| formula | space group | case | theory | remark | defect formation energy [eV] |
|---|---|---|---|---|---|
| La2MnRh4Ge3 | P-4m2 | neutral Mn-on-La antisite, 30-atom cell, from the pure elements | PET-OMat-S (machine-learned potential) | not the ground state | 3.6 |